Calculated properties

TiC [Fm-3m, No. 225], helium trapped by the titanium vacancy
functional: PBEsol on rescaled r2SCAN geometries
remark: not checked against measurements; the lone vacancy reconstructs, with host C displaced off the lattice sites
common logarithm of the vacancy content per matrix atom that puts half of the He in He–vacancy complexes at 100 °C: -39.2
common logarithm of the vacancy content per matrix atom that puts half of the He in He–vacancy complexes at 400 °C: -21.6
common logarithm of the vacancy content per matrix atom that puts half of the He in He–vacancy complexes at 800 °C: -13.4

CoAl [Pm-3m], He trapped at a vacancy of Co
functional: r2SCAN
remark: not checked against measurements; run without spin, though r2SCAN would give the crystal moments
common logarithm of the vacancy content per matrix atom that puts half of the He in He–vacancy complexes at 100 °C: -50.8
common logarithm of the vacancy content per matrix atom that puts half of the He in He–vacancy complexes at 400 °C: -28.1
common logarithm of the vacancy content per matrix atom that puts half of the He in He–vacancy complexes at 800 °C: -17.5